Computed values

Formula & Symmetry & Case & Method & Remark & Result \\
\hline
AbC AbC-stacked parallel PtSe2-on-ZrS2 heterobilayer & - & stacking sequence read from the bottom up, capital letters denote anions, lattice-matched by strain & HSE06 on r2SCAN+rVV10 geometries & not checked against measurements & theoretical bandgap 0.96 eV \\
gas-phase dissociation AlH(vinyl) → AlH + C2H3 & - & - & r2SCAN-D4//ωB97X-D3(BJ) & not checked against measurements & dissociation energy at 0 K 2.45 eV \\
interstitial O in amorphous In-Ga oxide (In:Ga = 1:1) & - & at a site where it rests at charge 0 as a peroxide ion, with O bonded to Ga at 1.92 Å, In at 2.27 Å, and O bonded to Ga at 1.91 Å, Ga at 2.05 Å & r2SCAN & a learned potential made the glass; not checked against measurements, and a related check on crystals missed; one site in one model & ε(0/2−) − Ev 1.07 eV \\
vacuum-separated ZrO2 (100) slab containing 6 cation planes and constructed from the antipolar orthorhombic structure (space group Pbca) & - & indices for (a, b, c) = (10.1, 5.3, 5.1) Å, 3 H2O(ads) per 27 Å² on each side & HSE06 on r2SCAN+rVV10 geometries & this method missed its lab check; some molecules are loosely bound and turn easily; sensitive to the arrangement of H; the k-mesh can miss a band edge & E_vac − E_VBM(bulk) averaged over both surfaces 7.30 eV \\
vacancy left by removing one Si atom from the Si-terminated (111) surface of CsCl-type OsSi & - & lowest-energy termination, no surface reconstruction & r2SCAN & not checked against measurements; this ideal face wouldn't be stable in equilibrium; uses lower magnetic states in which it wasn't relaxed & effective formation energy for the stoichiometric composition of the bulk at 300 °C, relative to that bulk 2.00 eV \\
molybdenum monophosphide & P-6m2 & free-standing 0.8 nm thick (0001) film, 5-atomic-layer slab, Mo termination on both surfaces, ordered H overlayer adsorbed on the upper one at a coverage of 5.5 atoms/nm² & RPBE on rescaled r2SCAN geometries & functionals differ widely on its moments & max. site magnetic moment 0.00 μB \\
Ru2Si & Pnma & Ru interstitial, with one Si atom displaced off-site & r2SCAN + dilute-defect thermodynamics & not checked against measurements; may depend on the cell's size & effective E_f of the defect in stoichiometric material at low T 3.62 eV \\
a free-standing (100) film of 6 cation layers cut from antipolar orthorhombic (Pbca) HfO2 & - & indexed on a 10.0 × 5.2 × 5.0 Å cell, with 2 NH3 taken up on each face per 26 Å² cell & one-shot HSE06 on r2SCAN+rVV10 orbitals and geometries & not checked against measurements; sensitive to the arrangement of H & change in ionization potential relative to the bare film (from the bulk VBM, averaged over both surfaces) -2.58 eV \\
hexagonal gallium mononitride & - & B-N pair (B_Ga–N_i), charge +1, spin 1, about Cs symmetry, nucleus: B with 4 N at 1.60 to 1.65 Å, part of the defect, 1.61 Å from the atom with the most spin & HSE06 & in a test radical the isotropic part was over 25% off the all-electron value & smallest-magnitude principal value of the ¹¹B hyperfine tensor 11.2 MHz; intermediate-magnitude principal value of the ¹¹B hyperfine tensor 11.5 MHz; boron-11 HFC principal value (largest in magnitude) 26.5 MHz; core-polarization contribution to the ¹¹B isotropic hyperfine coupling constant -2.60 MHz \\
molybdenum & Im-3m & Ca on Mo's site at the top of the slip by 1/2[1-11] on (110) & RPBE on r2SCAN geometries & not checked against measurements & E_seg at the site nearest the fault plane, negative for binding -0.668 eV \\
Ta/N co-doped o-Hf0.5Zr0.5O2 (nonpolar Pbcn, Ta on 3.12% of cation sites, N on 1.56% of anion sites) & - & cell and ions relaxed to zero stress, single Zr16Hf15TaO63N SQS cell & PBEsol & not checked against measurements & energy relative to the polar orthorhombic Pca2_1 phase 82.5 meV per formula unit \\
Si(111) with 100% of its topmost atoms present as Si–H (one H each) & - & band of the umbrella of CH3 bonded to N (mixed with the antisymmetric deformation of CH3 bonded to N; 3 modes per cell) at the reacting site after the step Si-H* + Hf(NEtMe)4 → Si-Hf(NEtMe)3* + HNEtMe, cell area 1.2 nm² & r2SCAN+rVV10 & the product may have lower forms & intensity-weighted band centre (harmonic) 1442 1/cm \\